First-principles data

Mo₅Ta₃ [I4mm]
functional: optPBE-vdW
density of states within about 0.4 eV of the Fermi level: 0.541 states/eV per atom

beta1-AlCu₃
functional: vdW-DF3-opt2
density of states within about 0.4 eV of the Fermi level: 0.266 states/eV per atom

Sc3FeC3 [Cmcm], neutral Fe vacancy, 28-atom cell
functional: r²SCAN
remark: doubtful
density of states within about 0.4 eV of the Fermi level: 0.403 states/eV per atom
spin polarisation near the Fermi level: 16.52 %
net spin moment of the cell: 3.506 μB
largest spin moment on one atom: 1.401 μB

D011 Al₃Ni, Fe_Al (3-fold site), 2.08% Fe doping
functional: r²SCAN
density of states within about 0.4 eV of the Fermi level: 0.293 states/eV per atom
spin polarisation near the Fermi level: -2.32 %
net spin moment of the cell: 2.789 μB
largest spin moment on one atom: 2.768 μB